compound	symmetry	system	method	remark	result
TiPt4S4Se6	P3m1	-	DFT-LDA	-	density of states within about 0.4 eV of the Fermi energy 0.244 states/eV per atom
Al4NP2Sb	P1	-	DFT (r2SCAN)	-	density of states within about 0.4 eV of the Fermi energy 0.116 states/eV per atom; energy measured from that of the Pm ordering with an unlike-pair fraction of 46% -18.77 meV/atom
V2PdAuS4	P312	-	MVS	-	density of states within about 0.4 eV of the Fermi energy 0.489 states/eV per atom
Sn6Cd2TeSe7	I4/mmm	in the Sn6Ge2TeSe7 lattice	DFT (PBEsol)	-	density of states within about 0.4 eV of the Fermi energy 0.183 states/eV per atom
BaOsFeO6	P312	-	DFT (PBEsol)	doubtful: the average over energy may be far from the value at the Fermi level itself, and can even change the other way	density of states within about 0.4 eV of the Fermi energy 0.498 states/eV per atom; spin polarization near the Fermi level -35.11 %
TiAuGa	P-6m2	-	DFT (r2SCAN)	-	density of states within about 0.4 eV of the Fermi energy 0.645 states/eV per atom
BaSrZrTaO6	P4/nmm	-	DFT (PBEsol)	-	density of states within about 0.4 eV of the Fermi energy 0.189 states/eV per atom; maximum zone-centre vibrational frequency of the computational cell 796.9 cm^-1; relative energy E_rel (reference: F-43m ordering) -3.408 meV/atom
Co6GaAl5	Cmmm	biaxial ε_∥ = +1%, (001) plane	DFT (PBEsol)	-	density of states within about 0.4 eV of the Fermi energy 0.524 states/eV per atom; total energy per atom referenced to zero strain 2.360 meV/atom; half-trace of the in-plane stress tensor (compression negative) 3.170 GPa
AgTiSnS4	Imma	+2% [001] uniaxial strain	DFT-LDA	-	density of states within about 0.4 eV of the Fermi energy 0.337 states/eV per atom
Mn3Pt2PdNi6	Pmm2	-	hybrid DFT (HSE06)	-	density of states within about 0.4 eV of the Fermi energy 0.304 states/eV per atom; spin polarization near the Fermi level -30.71 %; largest local spin magnetic moment μ_spin 4.115 μ_B
Ni2AgS4	P2/m	-0.8% biaxial strain in the (001) plane	hybrid DFT (HSE06)	-	density of states within about 0.4 eV of the Fermi energy 0.108 states/eV per atom
HfRuGe	Pnma	biaxial ε_∥ = +0.5%, (100) plane	optB88-vdW	-	density of states within about 0.4 eV of the Fermi energy 0.432 states/eV per atom